Computed values

TaWMo₂P₄ in P3m1, (112̄0) facet, 6.4 Å slab by optB88-vdW → work function 4.6 eV
Ta6NbMo in Cmmm, W substituting for Mo, 1 in 4 by v2-sregTM → average DOS within approximately ±0.4 eV of the Fermi level 1.245 states/eV per atom
Pb₂FeNbO₆ in Amm2, neutral oxygen monovacancy (next to 2 Fe), simulation box of 30 atoms by HISS (remark: not the ground state) → total spin magnetic moment of the cell 13 μB, maximum local spin moment 4.132 μB
α2-trititanium aluminide, lead on the titanium site, x_Pb = 8.33% by r²SCAN → c 4.649 Å, avg. dopant–NN distance (12 neighbors) 2.970 Å, ΔV_atom/V_atom 2.859 %
BaN₃Cl in P2₁/m, neutral nitrogen monovacancy (2-fold site), 30-atom host supercell, chemical potentials taken from the elemental phases by r2SCAN+rVV10 → energy of formation 0.8 eV
Mg₃Nb₆O₁₁ in P3̄m1, strontium on the magnesium site (4-fold site), site fraction 1/6 by r²SCAN → unit-cell edge length a 6.108 Å, c 7.560 Å, avg. dopant–NN distance (4 neighbors) 2.251 Å, ΔV_atom/V_atom 3.224 %
FeCoNiAl in F4̄3m, iridium on the cobalt site, site fraction 1/8 by r²SCAN → average DOS within approximately ±0.4 eV of the Fermi level 0.645 states/eV per atom, DOS spin polarization near EF -58.59 %, total spin magnetic moment of the cell 42.28 μB, maximum local spin moment 3.199 μB
Mg₂ZnCdTe₄ in I4̄ by HSE06 → cell volume per atom 33 A^3/atom
Ta₄W₅ in I4/mmm, (101) facet, 12.1 Å slab by r²SCAN → surface energy σ 3.5 J/m^2
Ba₉In₄N in P1̄ by PBEsol → average DOS within approximately ±0.4 eV of the Fermi level 0.986 states/eV per atom
InAl₂N₂As in Cm, sulfur on the nitrogen site (site 1 of 4), site fraction 1/12 by optB88-vdW → average DOS within approximately ±0.4 eV of the Fermi level 0.085 states/eV per atom
Pd₃B in Pnma, nickel on the palladium site (14-fold site), site fraction 1/24 by HSE06 → average DOS within approximately ±0.4 eV of the Fermi level 0.277 states/eV per atom
Ba₂LuWO₆ in Fm3̄m by PBEsol → bulk modulus B 160 GPa
Ba2Ca7 in P-31m by LDA (remark: doubtful: it includes the strain energy of another functional's geometry) → formation enthalpy 0.1 eV/atom
Re2Pd5Cu in I4/mmm by PBEsol → unit-cell edge length a 5.432 Å, c 7.659 Å, D_calc 14.23 g/cc, mean nearest-neighbour distance 2.712 Å, mean Re–neighbor distance (12 nearest neighbors) 2.713 Å
NiSn₂ in Pnma, (010) facet, 8.0 Å slab by r2SCAN+rVV10 → surface energy σ 1.1 J/m^2